{"compound": "NaNiF4", "space_group": "Immm", "method": "r²SCAN+U", "net magnetization [Bohr magnetons per atom]": 0.00}
{"compound": "Dy2OS2", "space_group": "P2_1/c", "method": "DFT-r2SCAN", "remark": "4f moments left out", "net magnetization [Bohr magnetons per atom]": 0.00}
{"compound": "TlAgOF2", "space_group": "Pnma", "method": "DFT-r2SCAN", "net magnetization [Bohr magnetons per atom]": 0.00}
{"compound": "Ag2SrGeO4", "space_group": "I222", "method": "DFT-HSE06", "net magnetization [Bohr magnetons per atom]": 0.00}